When monoclinic PdAlF6 in C2/m is calculated with r2SCAN, the average DOS within approximately ±0.2 eV of the Fermi level is 0.670 states/eV per atom.
When monoclinic Ti4PAsBiSb in P2/m (+3% biaxial strain in the (001) plane) is calculated with LDA, the average DOS within approximately ±0.2 eV of the Fermi level is 0.665 states/eV per atom.
When Ge2SSeTe2 in P3m1 is calculated with r2SCAN+rVV10, the average DOS within approximately ±0.2 eV of the Fermi level is 0.568 states/eV per atom.
We ran HSE06 on L12 TiPt3 in Pm-3m (+1% uniaxial strain along [111]) and found that its average DOS within approximately ±0.2 eV of the Fermi level is 0.202 states/eV per atom, its average vF is 3.726 10⁵ m/s, its total energy per atom referenced to zero strain is 1.775 meV atom⁻¹ and its σ_uniaxial (tensile > 0) is 3.795 GPa.
We ran LAK on hexagonal ordered ZrAuGa0.5Al0.5 in P-6m2 and found that its average DOS within approximately ±0.2 eV of the Fermi level is 0.711 states/eV per atom.
We ran BEEF-vdW on In4NP3 in R3m (+3% biaxial strain in the (0001) plane, other dimensions held) (remark: doubtful: the average over energy may be far from the value at the Fermi level itself, and can even change the other way) and found that its average DOS within approximately ±0.2 eV of the Fermi level is 0.060 states/eV per atom.
We ran WC on tetragonal Hf3Ru2Ni in P4/mmm and found that its average DOS within approximately ±0.2 eV of the Fermi level is 0.692 states/eV per atom.
When Ag2Al in I4/mmm is calculated with r2SCAN, the average DOS within approximately ±0.2 eV of the Fermi level is 0.209 states/eV per atom and the average vF is 12.54 10⁵ m/s.
When CsCl-type TiRu (-4.5% uniaxial strain along [111], other dimensions held) is calculated with r2SCAN+SOC, the average DOS within approximately ±0.2 eV of the Fermi level is 0.226 states/eV per atom, the average vF is 7.824 10⁵ m/s, the total energy per atom referenced to zero strain is 36.04 meV atom⁻¹ and the σ_uniaxial (tensile > 0) is -18.82 GPa.
When hexagonal VRuSi in P63/mmc is calculated with HSE06, the average DOS within approximately ±0.2 eV of the Fermi level is 0.529 states/eV per atom.
When tetragonal ZrMo3C4 in I4/mmm is calculated with r2SCAN, the average DOS within approximately ±0.2 eV of the Fermi level is 0.541 states/eV per atom.
When CuIn in P63/mmc is calculated with rMS-RPBEl, the average DOS within approximately ±0.2 eV of the Fermi level is 0.445 states/eV per atom and the average vF is 10.14 10⁵ m/s.
We ran vdW-DF3-opt2 on tetragonal VRu2Zn in P4/mmm (at 12 GPa) and found that its average DOS within approximately ±0.2 eV of the Fermi level is 0.644 states/eV per atom and its average vF is 3.651 10⁵ m/s.
When In4SSe3Te2 in R3m (on the lattice of Sb4SSe3Te2) is calculated with r2SCAN+D3(BJ), the average DOS within approximately ±0.2 eV of the Fermi level is 0.146 states/eV per atom.
We ran LDA on rhombohedral PdSnS2 in R-3m (on the lattice of PdSnSe2) and found that its average DOS within approximately ±0.2 eV of the Fermi level is 0.719 states/eV per atom and its average vF is 5.500 10⁵ m/s.
We ran AM05 on PtIr2Cu3 in P-6m2 (on the lattice of PtNi2Cu3) and found that its average DOS within approximately ±0.2 eV of the Fermi level is 1.007 states/eV per atom.